| Compound | Space group | System | Functional | Remark | Result |
|---|---|---|---|---|---|
| m-HfO₂(001), bare and reconstructed, then with O replaced by 2 F at 2.8 per nm² | - | recoil ejection of HfF2 from the surface, HfF₂ (bridging ligands included) given a 21.6 eV kick normal to and out of the surface, 4 Hf-O and 2 F-Hf bonds to the surface, Hf lying 1.21 Å below the top atom, 1.06 nm² lateral cell, 0 K, one MD run, desorbing fragment = kicked atoms with retained ligands, minus any fragments that broke loose | r2SCAN molecular dynamics | - | E_kin,n of the outgoing fragment at 13.4 fs 19.13 eV; E_kin,n of the outgoing fragment at 24.27 fs 16.24 eV; E_kin,n of the outgoing fragment at 38.31 fs 13.07 eV; E_kin,n of the outgoing fragment at 55.64 fs 9.97 eV; E_kin,n of the outgoing fragment at 73.23 fs 7.67 eV; E_kin,n of the outgoing fragment at 92.89 fs 6.56 eV |
| In-Zn-O in the amorphous phase (In:Zn at. ratio 1:2) | - | In atom (bonded to 4 O; to 5 O without the defect; 2.54 Å from the defect) at an O vacancy (charge +2; the missing O was bonded to 2 In and 2 Zn; nearest metals Zn at 2.2 Å, In at 2.5 Å, In at 2.6 Å, Zn at 2.7 Å and Zn at 3.1 Å) | DFT (r2SCAN) | such values missed their lab check, which had only other elements; a learned potential made the glass | ¹¹⁵In NMR quadrupolar coupling parameter C_Q 253 MHz; EFG tensor asymmetry 0.66 |
| cubic SrTiO3 | Pm-3m | Be on Ti's site | DD-RSH-CAM | - | r_min(Be–O), charge state q = +2 1.59 Å; off-centre displacement of the Be atom at charge +2 0.81 Å; r_min(Be–O), charge state q = +1 1.60 Å; off-centre displacement of the Be atom at charge +1 0.76 Å; r_min(Be–O), charge state q = -2 1.58 Å; off-centre displacement of the Be atom at charge -2 0.84 Å |
| rhodium silicide | Pnma | unsupported (010) film with a thickness of 0.93 nm, made, 6-atomic-layer-thick film | DFT (r2SCAN) | - | DOS at E_F 0.356 states/(eV atom) |
| clean anatase TiO₂(101) surface | - | In atom (bonded to 3 C, and to O of the surface) of intact adsorbed InMe3, adsorption density 0.86 nm⁻² | r2SCAN ΔSCF on r2SCAN+rVV10 geometries | its lab check passed, but had no case like this; its calibration, in a metal, may not carry over | In 3d5/2 core ionization energy (relative to the vacuum level of the surface with no adsorbate, calibrated using one experimental peak) 448.98 eV |
| indium phosphide | - | Cd–vacancy defect pair (Cd(In)–Va(P)), charge 0, atom: Cd with 3 P at 2.49 Å, part of the defect | HSE06 ΔSCF on r2SCAN geometries | such values missed their lab check, which had only other elements; one k-point can split like atoms by about 0.3 eV | Cd 3d BE shift referenced to the cadmium-on-indium defect with charge -1 0.83 eV |
| Ta solute at the fcc Rh Σ3 (112)[11̄0] STGB | - | taking the place of rhodium atoms, 5.65 solute atoms per square nanometre | r2SCAN + Landauer transport | this method missed its lab check on pure metals' clean boundaries; the solute hardly binds there; the solute's site lies off the boundary plane; may not be converged | excess specific resistance relative to the clean boundary 0.31 fΩ m²; RA product 0.677 fΩ m²; mean electron reflection probability 61.1 %; area-normalized Landauer conductance 0.9018 ×10¹⁵ S/m² |
| h-boron nitride | - | Al–N defect pair (Al(B)–N(B)), at the measured lattice, charge 0, atom: Al with 4 N at 1.75 to 2.08 Å, part of the defect | PBEsol ΔSCF on r2SCAN geometries | such values missed their lab check, which had only other elements | Al 2p BE shift referenced to the aluminum-on-boron defect with charge 0 0.17 eV |
| 4H-silicon carbide | P6₃mc | vanadium dopant on a Si site complexed with a vacant C site, 4H polytype, charge +2, spin 1/2, on the hexagonal site of C and the quasi-cubic site of Si, about Cs symmetry, nucleus: Si with 3 C at 1.84 to 1.86 Å, 2.94 Å from the atom with the most spin | hybrid DFT (HSE06) | the isotropic part lacks core polarization | ²⁹Si principal hyperfine coupling constant (smallest in magnitude) 13.4 MHz; intermediate-magnitude principal value of the ²⁹Si hyperfine tensor 14.1 MHz; largest-magnitude principal value of the ²⁹Si hyperfine tensor 18.5 MHz |
| In-Ga-O in the amorphous phase (In:Ga at. ratio 1:2) | - | Ga atom (bonded to 5 O at 1.89 to 2.04 Å), no defects, quench #3 | LAK on r2SCAN geometries | such values missed their lab check; a learned potential made the glass | ⁷¹Ga QCC (C_Q) 12.7 MHz |
| α-alumina | - | Zr dopant on an Al site (Zr(Al)), total magnetic moment 1 μB for q = 0 and 2 μB for q = -1 | hybrid DFT (HSE06) | such values missed their lab check | emission linewidth at 0 K for hole capture by the -1 charge state 0.69 eV |
| amorphous multicomponent oxide with In, Ga and Zn cations in a mole ratio of 3:1:2 | - | In atom (bonded to 5 O; to 6 O without the defect; 2.42 Å from the defect) at an O vacancy (charge +2; the missing O was bonded to 2 In and 1 Zn; nearest metals Zn at 2.2 Å, In at 2.3 Å, In at 2.4 Å, Zn at 2.7 Å and In at 3.0 Å) | HSE06 on r2SCAN geometries | such values missed their lab check, which had only other elements; a learned potential made the glass; includes a lasting rearrangement of the glass | ¹¹⁵In NMR quadrupolar coupling parameter C_Q 253 MHz |